When an O atom (bonded to 1 In and 2 Ga; 2.37 Å from the defect) at interstitial H (charge -1; as H on metal; nearest metals Ga at 1.5 Å, Ga at 2.5 Å, Ga at 2.7 Å, In at 2.9 Å and In at 3.2 Å) in In-Ga-Zn oxide (amorphous, 2:3:1 metal atomic ratio) is calculated with HSE06 on r2SCAN geometries (remark: such values missed their lab check; a learned potential made the glass; usually not the lowest form at this charge), the quadrupole coupling C_Q of ¹⁷O is 4.73 MHz.
We ran r2SCAN meta-GGA on an O atom (bonded to 2 In, 1 Ga and 1 Zn; 3.04 Å from the defect) at interstitial H (charge -1; as H on metal; nearest metals Zn at 1.7 Å, In at 1.8 Å, In at 2.8 Å, In at 2.8 Å and Ga at 3.4 Å) in In-Ga-Zn oxide (amorphous, 3:1:2 metal atomic ratio) (remark: such values missed their lab check; a learned potential made the glass; usually not the lowest form at this charge) and found that its quadrupole coupling C_Q of ¹⁷O is 1.55 MHz and its field-gradient asymmetry η is 0.72.
When an O atom (bonded to 3 In and 1 Zn; 3.64 Å from the defect) at interstitial H (charge -1; as a hydroxyl; nearest metals Ga at 2.5 Å, Zn at 2.5 Å, Zn at 2.6 Å, Ga at 2.7 Å and In at 2.9 Å) in In-Ga-Zn oxide (amorphous, 1:3:2 metal atomic ratio) is calculated with HSE06 on r2SCAN geometries (remark: such values missed their lab check; a learned potential made the glass; metals trap two of the electrons, and in HSE06 such forms are almost never as stable as charge +1; includes a lasting rearrangement of the glass), the quadrupole coupling C_Q of ¹⁷O is -1.74 MHz.
We ran HSE06 on r2SCAN geometries on an O atom (bonded to 1 Ga and 3 Zn; 3.24 Å from the defect) at an O vacancy with one H 2.2 Å away (charge -1; as H on metal; the missing O was bonded to 1 Ga and 3 Zn; the metals nearest to the vacant site are Zn at 1.5 Å, Zn at 1.9 Å, Zn at 2.1 Å, Ga at 2.3 Å and Ga at 3.4 Å) in amorphous Ga-Zn oxide (Ga:Zn = 1:1) (remark: such values missed their lab check; a learned potential made the glass; the structure isn't a minimum in HSE06; metals trap two of the electrons) and found that its quadrupole coupling C_Q of ¹⁷O is -3.72 MHz.
We ran LAK on r2SCAN geometries on an O atom (bonded to 3 Ga; 3.73 Å from the defect) at interstitial H (charge +1; as a hydroxyl; nearest metals Ga at 2.3 Å, Ga at 2.8 Å, Ga at 2.9 Å, Zn at 2.9 Å and Ga at 3.1 Å) in a-GaZnO (Ga:Zn = 5:1) (remark: such values missed their lab check; a learned potential made the glass) and found that its quadrupole coupling C_Q of ¹⁷O is 4.74 MHz.
When an O atom (bonded to 1 Ga and 2 Zn; to 1 In, 1 Ga and 2 Zn without the defect; 2.77 Å from the defect) at interstitial H (charge -1; as a hydroxyl; nearest metals Ga at 2.3 Å, Zn at 2.4 Å, In at 2.9 Å, Zn at 3.1 Å and In at 3.3 Å) in In-Ga-Zn oxide (amorphous, 2:1:2 metal atomic ratio) is calculated with r2SCAN meta-GGA (remark: such values missed their lab check; a learned potential made the glass; the structure isn't a minimum in HSE06; metals trap two of the electrons, and in HSE06 such forms are almost never as stable as charge +1; includes a lasting rearrangement of the glass), the quadrupole coupling C_Q of ¹⁷O is 5.06 MHz and the field-gradient asymmetry η is 0.71.
When an O atom (bonded to 3 In and 1 Zn; 2.55 Å from the defect) at an O vacancy holding one H (charge -1; as H on metal; the missing O was bonded to 3 In; nearest metals In at 1.9 Å, In at 2.0 Å, In at 2.7 Å, Zn at 3.0 Å and Zn at 3.1 Å) in a-InZnO (In:Zn = 2:1) is calculated with r2SCAN meta-GGA (remark: such values missed their lab check; a learned potential made the glass; it may ionize in a larger cell; metals trap two of the electrons, and in HSE06 such forms are almost never as stable as charge +1), the quadrupole coupling C_Q of ¹⁷O is 4.72 MHz and the field-gradient asymmetry η is 0.75.
We ran r2SCAN meta-GGA on an O atom (bonded to 3 In and 1 Ga; 3.95 Å from the defect) at an O vacancy (charge +2; the missing O was bonded to 3 In; nearest metals In at 2.7 Å, In at 2.7 Å, Ga at 2.8 Å, In at 2.9 Å and In at 3.2 Å) in a-InGaO (In:Ga = 1:1) (remark: such values missed their lab check; a learned potential made the glass; the sign means little, as η is near 1) and found that its quadrupole coupling C_Q of ¹⁷O is -1.75 MHz and its field-gradient asymmetry η is 0.98.
When an O atom (bonded to 2 Ga and 1 Zn; 3.48 Å from the defect) at an O vacancy (charge 0; the missing O was bonded to 2 Ga and 2 Zn; nearest metals Zn at 1.6 Å, Zn at 1.6 Å, Ga at 1.9 Å, Ga at 2.5 Å and Ga at 3.5 Å) in amorphous Ga-Zn oxide (Ga:Zn = 2:1) is calculated with HSE06 on r2SCAN geometries (remark: such values missed their lab check; a learned potential made the glass), the quadrupole coupling C_Q of ¹⁷O is 5.34 MHz.
When an O atom (bonded to 1 In and 2 Ga; 2.98 Å from the defect) at an O vacancy (charge 0; the missing O was bonded to 4 In; nearest metals In at 1.8 Å, In at 1.9 Å, In at 2.3 Å, In at 2.8 Å and Zn at 3.8 Å) in In-Ga-Zn oxide (amorphous, 3:1:1 metal atomic ratio) is calculated with HSE06 on r2SCAN geometries (remark: such values missed their lab check; a learned potential made the glass; the structure isn't a minimum in HSE06; includes a lasting rearrangement of the glass), the quadrupole coupling C_Q of ¹⁷O is 5.59 MHz.
When an O atom (bonded to 4 Zn; 3.58 Å from the defect) at an O vacancy (charge +2; the missing O was bonded to 1 In and 2 Zn; nearest metals Zn at 1.9 Å, Zn at 2.2 Å, Zn at 2.6 Å, In at 3.0 Å and In at 3.4 Å) in In-Ga-Zn oxide (amorphous, 1:1:4 metal atomic ratio) is calculated with r2SCAN meta-GGA (remark: such values missed their lab check; a learned potential made the glass), the quadrupole coupling C_Q of ¹⁷O is -1.46 MHz and the field-gradient asymmetry η is 0.50.
We ran r2SCAN with semicore states on an O atom (bonded to 2 In and 1 Ga at 1.84 to 2.11 Å) in a-InGaO (In:Ga = 2:1) (no defects, quench #3) (remark: such values missed their lab check; a learned potential made the glass; the sign means little, as η is near 1) and found that its quadrupole coupling C_Q of ¹⁷O is -4.09 MHz.
When an O atom (bonded to 2 In and 1 Ga at 1.80 to 2.09 Å) in amorphous In-Ga-Zn oxide (In:Ga:Zn = 3:2:1) (defect-free, quenched sample 8) is calculated with r2SCAN with semicore states (remark: such values missed their lab check; a learned potential made the glass), the quadrupole coupling C_Q of ¹⁷O is 4.16 MHz.
When an O atom (bonded to 1 In, 1 Ga and 1 Zn; 3.92 Å from the defect) at an O vacancy (charge 0; the missing O was bonded to 2 In, 1 Ga and 1 Zn; nearest metals Zn at 1.7 Å, Ga at 2.0 Å, In at 2.4 Å, In at 2.6 Å and Ga at 3.2 Å) in In-Ga-Zn oxide (amorphous, 4:1:1 metal atomic ratio) is calculated with HSE06 on r2SCAN geometries (remark: such values missed their lab check; a learned potential made the glass), the quadrupole coupling C_Q of ¹⁷O is 5.02 MHz.
We ran r2SCAN with semicore states on an O atom (bonded to 3 Ga at 1.84 to 1.94 Å) (the highest in coupling of 3 such) in amorphous form of Ga₂O₃ (no defects, quench #5) (remark: such values missed their lab check; a learned potential made the glass) and found that its quadrupole coupling C_Q of ¹⁷O is 4.43 MHz.
When an O atom (bonded to 2 Ga and 1 Zn; to 3 Ga without the defect; 1.59 Å from the defect) at an O vacancy (charge +2; the missing O was bonded to 1 Ga and 2 Zn; nearest metals Zn at 2.0 Å, Ga at 2.0 Å, Zn at 2.2 Å, Ga at 3.2 Å and Zn at 3.2 Å) in a-GaZnO (Ga:Zn = 1:2) is calculated with HSE06 on r2SCAN geometries (remark: such values missed their lab check; a learned potential made the glass; includes a lasting rearrangement of the glass), the quadrupole coupling C_Q of ¹⁷O is 6.16 MHz.
When an O atom (bonded to 1 In and 2 Ga; 3.92 Å from the defect) at an O vacancy holding one H (charge +1; as H on metal; the missing O was bonded to 1 In and 3 Ga; nearest metals Ga at 1.9 Å, Ga at 2.1 Å, Ga at 2.5 Å, In at 2.5 Å and Ga at 3.2 Å) in In-Ga-Zn oxide (amorphous, 1:4:1 metal atomic ratio) is calculated with LAK on r2SCAN geometries (remark: such values missed their lab check; a learned potential made the glass), the quadrupole coupling C_Q of ¹⁷O is 3.79 MHz.
We ran r2SCAN meta-GGA on an O atom (bonded to 2 In and 1 Ga; 3.34 Å from the defect) at an O vacancy (charge +2; the missing O was bonded to 2 In and 1 Zn; nearest metals In at 2.4 Å, Zn at 2.5 Å, In at 2.6 Å, In at 3.3 Å and In at 3.6 Å) in In-Ga-Zn oxide (amorphous, 10:1:1 metal atomic ratio) (remark: such values missed their lab check; a learned potential made the glass; the structure isn't a minimum in HSE06; includes a lasting rearrangement of the glass) and found that its quadrupole coupling C_Q of ¹⁷O is 4.87 MHz and its field-gradient asymmetry η is 0.63.
We ran HSE06 on r2SCAN geometries on an O atom (bonded to 2 In and 2 Zn; 3.24 Å from the defect) at interstitial H (charge -1; as H on metal; nearest metals Zn at 1.6 Å, In at 2.0 Å, Zn at 2.4 Å, Zn at 2.6 Å and Zn at 3.2 Å) in In-Ga-Zn oxide (amorphous, 5:1:6 metal atomic ratio) (remark: such values missed their lab check; a learned potential made the glass; usually not the lowest form at this charge; includes a lasting rearrangement of the glass) and found that its quadrupole coupling C_Q of ¹⁷O is -2.22 MHz.
When an O atom (bonded to 3 Ga; to 1 In and 3 Ga without the defect; 2.48 Å from the defect) at an O vacancy holding two H (charge 0; as two H on metals; the missing O was bonded to 3 Ga; nearest metals Ga at 1.9 Å, Ga at 2.3 Å, Ga at 2.7 Å, Ga at 3.0 Å and Ga at 3.3 Å) in a-InGaO (In:Ga = 1:2) is calculated with LAK on r2SCAN geometries (remark: such values missed their lab check; a learned potential made the glass; includes a lasting rearrangement of the glass), the quadrupole coupling C_Q of ¹⁷O is 4.07 MHz.
We ran LAK on r2SCAN geometries on an O atom (bonded to 3 In and 1 Ga at 1.89 to 2.36 Å) in amorphous In-Ga oxide (In:Ga = 3:1) (defect-free, quenched sample 8) (remark: such values missed their lab check; a learned potential made the glass) and found that its quadrupole coupling C_Q of ¹⁷O is -2.11 MHz.
When an O atom (bonded to 1 In and 3 Zn; 3.88 Å from the defect) at interstitial H (charge -1; as a hydroxyl; nearest metals Zn at 2.4 Å, Zn at 2.4 Å, Zn at 2.7 Å, Zn at 2.8 Å and Zn at 2.9 Å) in a-InZnO (In:Zn = 1:3) is calculated with LAK on r2SCAN geometries (remark: such values missed their lab check; a learned potential made the glass; it may ionize in a larger cell; metals trap two of the electrons, and in HSE06 such forms are almost never as stable as charge +1; includes a lasting rearrangement of the glass), the quadrupole coupling C_Q of ¹⁷O is 1.38 MHz.
We ran HSE06 on r2SCAN geometries on an O atom (neighbours Zn at 1.97 Å (which has 4 O), Zn at 1.97 Å (5 O), Zn at 1.98 Å (4 O), Zn at 2.05 Å (5 O); 2.53 Å from the defect) at interstitial H (charge -1; as H on metal; nearest metals Zn at 1.6 Å, Zn at 1.7 Å, Zn at 2.7 Å, Zn at 2.9 Å and Zn at 3.0 Å) in a-GaZnO (Ga:Zn = 1:5) (remark: such values missed their lab check; a learned potential made the glass; usually not the lowest form at this charge; includes a lasting rearrangement of the glass) and found that its quadrupole coupling C_Q of ¹⁷O is 3.06 MHz and its field-gradient asymmetry η is 0.54.
When an O atom (bonded to 4 In; 3.18 Å from the defect) at an O vacancy (charge +2; the missing O was bonded to 4 In; nearest metals In at 2.2 Å, In at 2.2 Å, In at 2.4 Å, In at 2.4 Å and In at 3.0 Å) in amorphous In-Zn oxide (In:Zn = 5:1) is calculated with LAK on r2SCAN geometries (remark: such values missed their lab check; a learned potential made the glass), the quadrupole coupling C_Q of ¹⁷O is 2.78 MHz.